DFT results

1. NaCu3TiSe4 (#215), temperature: 300, bands: hse06, carriers: electrons, doping: 19: phonons at Γ and the response to a field (r²SCAN) static permittivity entered in the AMSET transport calculation 7.2, effective polar-mode energy E_po 29 meV
2. marcasite-type RuSb2 (#58): phonons at Γ and the response to a field (r²SCAN) static permittivity entered in the AMSET transport calculation 34.2, effective polar-mode energy E_po 29 meV
3. CdAs4 (#92), temperature: 300, bands: hse06, carriers: holes, doping: 19: phonons at Γ and the response to a field (r²SCAN+rVV10) static permittivity entered in the AMSET transport calculation 22.4, effective polar-mode energy E_po 10 meV
4. HgInAlTe4 (#82), temperature: 600, bands: hse06, carriers: holes, doping: 19: phonons at Γ and the response to a field (r²SCAN+rVV10) static permittivity entered in the AMSET transport calculation 13.1, effective polar-mode energy E_po 14 meV
5. Li3Zr3TiNi4In3Pb (#160), temperature: 300, bands: hse06, carriers: electrons, doping: 19: phonons at Γ and the response to a field (r²SCAN) static permittivity entered in the AMSET transport calculation 33.5, effective polar-mode energy E_po 27 meV
6. KGeSb (R-3m): phonons at Γ and the response to a field (r²SCAN+rVV10) static permittivity entered in the AMSET transport calculation 11.6, effective polar-mode energy E_po 17 meV
7. CsInAs4 (#5), temperature: 600, bands: hse06, carriers: electrons, doping: 19: phonons at Γ and the response to a field (r²SCAN+rVV10) static permittivity entered in the AMSET transport calculation 10.6, effective polar-mode energy E_po 11 meV
8. GaAlTe2 (#160), temperature: 600, bands: hse06, carriers: holes, doping: 19: phonons at Γ and the response to a field (r²SCAN+rVV10) static permittivity entered in the AMSET transport calculation 9.3, effective polar-mode energy E_po 30 meV
9. La3Au3Bi3As (#161), temperature: 900, bands: hse06, carriers: holes, doping: 19: phonons at Γ and the response to a field (r²SCAN) static permittivity entered in the AMSET transport calculation 35.6, effective polar-mode energy E_po 12 meV
10. BaNiC2 (#76), temperature: 600, bands: hse06, carriers: holes, doping: 19: phonons at Γ and the response to a field (r²SCAN+rVV10) static permittivity entered in the AMSET transport calculation 15.7, effective polar-mode energy E_po 25 meV
11. PbPtSe3 (#148): phonons at Γ and the response to a field (r²SCAN+rVV10) static permittivity entered in the AMSET transport calculation 25.7, effective polar-mode energy E_po 13 meV
12. PdGeS (P213), temperature: 600, bands: hse06, carriers: holes, doping: 19: phonons at Γ and the response to a field (r²SCAN+rVV10) static permittivity entered in the AMSET transport calculation 33.1, effective polar-mode energy E_po 31 meV
13. PtGeTe (#29), temperature: 600, bands: hse06, carriers: holes, doping: 19: phonons at Γ and the response to a field (r²SCAN+rVV10) static permittivity entered in the AMSET transport calculation 31.0, effective polar-mode energy E_po 24 meV
14. MgNb2Co3Sb3 (#44), temperature: 600, bands: hse06, carriers: holes, doping: 19: phonons at Γ and the response to a field (r²SCAN) static permittivity entered in the AMSET transport calculation 29.4, effective polar-mode energy E_po 37 meV
15. tetragonal TlInTe2 (#140), temperature: 600, bands: hse06, carriers: electrons, doping: 19: phonons at Γ and the response to a field (r²SCAN+rVV10) static permittivity entered in the AMSET transport calculation 30.1, effective polar-mode energy E_po 9 meV
16. AgCu2PSe4 (#31), temperature: 600, bands: hse06, carriers: holes, doping: 19: phonons at Γ and the response to a field (r²SCAN) static permittivity entered in the AMSET transport calculation 12.3, effective polar-mode energy E_po 19 meV
17. CdTe3 (Cc), temperature: 600, bands: hse06, carriers: holes, doping: 19: phonons at Γ and the response to a field (r²SCAN+rVV10) static permittivity entered in the AMSET transport calculation 40.9, effective polar-mode energy E_po 12 meV
18. Mg2HgCdSe4 (I-42m): phonons at Γ and the response to a field (r²SCAN+rVV10) static permittivity entered in the AMSET transport calculation 10.1, effective polar-mode energy E_po 19 meV
19. Se2S (P21/c), temperature: 900, bands: hse06, carriers: electrons, doping: 19: phonons at Γ and the response to a field (r²SCAN) static permittivity entered in the AMSET transport calculation 6.4, effective polar-mode energy E_po 6 meV
20. CuSbTeSe (#62), temperature: 600, bands: hse06, carriers: electrons, doping: 19: phonons at Γ and the response to a field (r²SCAN+rVV10) static permittivity entered in the AMSET transport calculation 24.1, effective polar-mode energy E_po 14 meV
21. wurtzite GaAs, temperature: 300, bands: hse06, carriers: electrons, doping: 18: phonons at Γ and the response to a field (r²SCAN) static permittivity entered in the AMSET transport calculation 12.9, effective polar-mode energy E_po 36 meV
22. TlCu2VTe4 (#9), temperature: 600, bands: hse06, carriers: holes, doping: 19: phonons at Γ and the response to a field (r²SCAN+rVV10) static permittivity entered in the AMSET transport calculation 17.2, effective polar-mode energy E_po 6 meV
23. BaAgCuSiTe4 (#82), temperature: 600, bands: hse06, carriers: holes, doping: 19: phonons at Γ and the response to a field (r²SCAN) static permittivity entered in the AMSET transport calculation 12.5, effective polar-mode energy E_po 15 meV
24. BiSbTe3 (R3m): phonons at Γ and the response to a field (r²SCAN+rVV10) static permittivity entered in the AMSET transport calculation 104.4, effective polar-mode energy E_po 17 meV